First-principles data

DFT (LDA) predicts that monoclinic Bi2MgO4 in C2/m (at 6 GPa) has a computed Eg (direct) of 2.108 eV. r2SCAN+D3(BJ) gives AsS in P-3m1 a computed Eg (direct) of 0.218 eV. evGW@r2SCAN gives tetragonal O6SY2 in I-42m a computed Eg (direct) of 8.586 eV. r2SCAN+rVV10 predicts that tetragonal MnRbSb in P4/nmm (on the lattice of RbMnBi) has a computed Eg (direct) of 1.178 eV. r2SCAN+D3(BJ) predicts that monoclinic CCl3F3Si in C2/m (+2.4% uniaxial strain along [100], other dimensions held) has a computed Eg (direct) of 6.852 eV. rSCAN predicts that hexagonal antimony trifluoride in P63/mmc has a computed Eg (direct) of 4.658 eV. RS-DDH predicts that RbAlSe2O8 in P-3m1 (at 8 GPa) has a computed Eg (direct) of 7.138 eV and a median of the optical transition energies of 15.52 eV. HSE12 predicts that Na2LiMoO3F3 in R3 has a computed Eg (direct) of 6.256 eV. DFT-HSE06 predicts that C9Fe3O9Te2 in P-1 has a computed Eg (direct) of 2.689 eV. DFT (LDA) predicts that In2Ga5P7 in R3m (+3% uniaxial strain along [0001]) has a computed Eg (direct) of 0.607 eV. HSE06+D3(BJ) gives triclinic C8H8OS2 in P-1 (+1.5% biaxial strain in the (001) plane) a computed Eg (direct) of 2.879 eV, an energy difference ΔE with respect to the unstrained lattice of 0.278 meV atom⁻¹ and an average of the two in-plane principal stresses (tension taken as positive) of 0.326 GPa. DFT (LDA) gives rhombohedral Al5GaInP7 in R3m a computed Eg (direct) of 1.363 eV. GW (G₀W₀@HSE06) predicts that tetragonal Ba2GeHfO6 in P4/mmm has a computed Eg (direct) of 5.602 eV and a median of the optical transition energies of 12.07 eV. DFT-HSE06 predicts that orthorhombic ordered AlP0.4As0.2Sb0.4 in Imm2 (at 3 GPa) has a computed Eg (direct) of 1.506 eV. N12-SX predicts that monoclinic C6H4BClF3NO2 in C2/c has a computed Eg (direct) of 4.983 eV. DFT-HSE06 predicts that orthorhombic ordered CuIn0.25Ga0.25Al0.5S2 in Amm2 has a computed Eg (direct) of 1.984 eV.